- amorphous SiO2 (4.1 OH/nm²), etch step (*O)3Si(OH) + HF(g) + NH3(g) → (*O)2SiF(OH) + *OH + NH3(g) (HF breaking the Si-O back bond, with NH3 as the proton's relay), at a site where one Si atom starts bonded to O at 1.60, O at 1.63, O at 1.64, O at 1.64 Å, 1.45 nm² cell: HSE06-D3(BJ)//r2SCAN+rVV10 (remark: not checked against measurements; one patch of a glass that a learned potential made; one site of one small amorphous model; the surface is metastable, as it has a lower form) coadsorption energy of the two molecules before reaction (negative = bound) -1.76 eV, energy change of reaction, separated reactants to products after desorption -0.74 eV, reaction energy from the separated reactants to the separated products, at the best site found -1.56 eV, ΔE_rxn (separated reactants → adsorbed products, before desorption) -1.45 eV
- Si0.5Ge0.5(100)-(2×1), with one H on each dimer atom, etch step (*Si)SiF3 + HF(g) + H2O(g) → *SiH + H2O(g) + SiF4(g) (HF breaking the last Si-Si back bond, with H2O as the proton's relay; once the site has reacted with 2 HF), at a site where one Si atom starts bonded to F at 1.58, F at 1.59, F at 1.59, Si at 2.33 Å, 1.22 nm² cell: rev-vdW-DF2//r2SCAN+rVV10 (remark: not checked against measurements; one random arrangement of the alloy) coadsorption energy of the two molecules before reaction (negative = bound) -0.70 eV, energy change of reaction, separated reactants to products after desorption -1.42 eV, ΔE_rxn (separated reactants → adsorbed products, before desorption) -1.85 eV, total desorption energy of both volatile products 0.42 eV
- Si(111) whose top-layer Si atoms each carry one H, etch step (*Si)3SiH + HF(g) + NH3(g) → (*Si)3SiF + H2(g) + NH3(g) (HF replacing H, with NH3 as the proton's relay), 1.15 nm² cell: HSE06-D3(BJ)//r2SCAN+rVV10 (remark: not checked against measurements) coadsorption energy of the two molecules before reaction (negative = bound) -0.82 eV, energy change of reaction, separated reactants to products after desorption -0.84 eV, ΔE_rxn (separated reactants → adsorbed products, before desorption) -1.09 eV, total desorption energy of both volatile products 0.25 eV
- amorphous Si3N4 with 4.3 F and 4.3 NH per nm², etch step (*N)2SiF2 + HF(g) + HF(g) → (*N)SiF3 + *NH + HF(g) (HF breaking the Si-N back bond, with a second HF as the proton's relay; once the site has reacted with 1 HF), at the Si that starts bonded to F at 1.58, F at 1.58, N at 1.72 and N at 1.74 Å, whose 1.72 Å bond breaks, 1.16 nm² cell: rev-vdW-DF2//r2SCAN+rVV10 (remark: not checked against measurements; one patch of a glass that a learned potential made; one site of one small amorphous model; the surface is metastable, as it has a lower form) coadsorption energy E_coads of both reactant molecules (negative = bound) -0.93 eV, reaction energy from separated reactants to separated products at the most favorable site found -1.30 eV
- AlN(10-10) with adsorbed NH2 (one per top Al) and H (one per top N), reaction N-AlEt2* + NH3 + NH3 → N-AlEt(NH2)* + C2H6 + NH3 (co-reactant's ligand exchange; following N-H* + AlEt3 → N-AlEt2* + C2H6; the grafted Al is bonded to one N and one NH2 of the surface), 0.93 nm² cell: RPBE//r2SCAN+rVV10 (remark: not checked against measurements) coadsorption energy of the two molecules prior to reaction (negative when bound) -0.03 eV, energy change on going from the separated reactants to the separated products -1.30 eV, reaction energy at the most stable site found, from separated reactants to separated products -1.39 eV, ΔE_rxn from the separated reactants to the adsorbed products, prior to desorption -1.10 eV, energy cost of releasing both volatile products from the surface into the gas phase -0.21 eV
- amorphous HfO2 surface with an F coverage of 6.7 nm⁻², etch step *HfF4 + *O + HF(g) + HF(g) → *HfF4-F + *O-H + HF(g) (HF splitting its H-F bond over HfF4 and O, with a second HF as the proton's relay), at a site where one Hf atom starts bonded to O at 1.96, O at 2.03, O at 2.03, F at 2.16, F at 2.18, F at 2.25, F at 2.43 Å, 1.19 nm² cell: rev-vdW-DF2//r2SCAN+rVV10 (remark: not checked against measurements; one patch of a glass that a learned potential made; one site of one small amorphous model; the surface is metastable, as it has a lower form) coadsorption energy of the two molecules before reaction (negative = bound) -1.48 eV
- amorphous Al2O3 (7.2 OH/nm²), etch step *Al + *OH + HCl(g) + H2O(g) → *Al-Cl + H2O(g) + H2O(g) (HCl turning OH into H2O, with H2O as the proton's relay), 1.11 nm² cell: r2SCAN+rVV10 (remark: not checked against measurements; one patch of a glass that a learned potential made; the surface is metastable, as it has a lower form) coadsorption energy of the two molecules before reaction (negative = bound) -1.50 eV
- slab of Ge(111) whose top-layer atoms are each capped with one H, etch step (*Ge)3GeH + H2O(g) + NH3(g) → (*Ge)3Ge(OH) + H2(g) + NH3(g) (H2O replacing H, with NH3 as the proton's relay), 1.25 nm² cell: r2SCAN+rVV10 (remark: not checked against measurements) coadsorption energy E_coads of both reactant molecules (negative = bound) -0.59 eV, ΣE(isolated products) − ΣE(isolated reactants) -0.03 eV, ΔE (separated reactants → adsorbed products) -0.28 eV, energy cost of releasing both volatile products from the surface into the gas phase 0.26 eV